{"formula": "BaZnF4", "sg": "Cmc2_1, No. 36", "xc": "B3LYP", "formation energy from the elements [eV atom⁻¹]": -3.4}
{"formula": "Na2O2", "sg": "P-62m, No. 189", "measured": "formation enthalpy -510.9 kJ/mol (298 K)", "xc": "PBEsol", "formation energy from the elements [eV atom⁻¹]": -1.1}
{"formula": "B1 PbSe", "case": "lattice parameters and atomic positions from r2SCAN+rVV10", "measured": "formation enthalpy -0.51 eV/atom (298.15 K, mean of electrochemical cell and calorimetry values)", "xc": "RPA", "formation energy from the elements [eV atom⁻¹]": -0.6}
{"formula": "Cr23C6", "sg": "Fm-3m, No. 225", "measured": "formation enthalpy -328.44 kJ/mol (298 K)", "xc": "r2SCAN+D4", "formation energy from the elements [eV atom⁻¹]": 0.1}
{"formula": "PbCuAsS3", "sg": "Pmn2_1, No. 31", "xc": "r2SCAN+rVV10", "formation energy from the elements [eV atom⁻¹]": -0.4}
{"formula": "InPS4", "sg": "I-4, No. 82", "xc": "revTPSS", "formation energy from the elements [eV atom⁻¹]": -0.4}
{"formula": "YbAgGe", "sg": "P-62m", "xc": "vdW-DF2", "formation energy from the elements [eV atom⁻¹]": -0.4}
{"formula": "Ag2WO4", "sg": "Pnn2, No. 34", "measured": "Ag2WO4 (phase not stated): formation enthalpy -221.2 kcal/mol (298 K)", "xc": "vdW-DF3-opt2", "formation energy from the elements [eV atom⁻¹]": -1.4}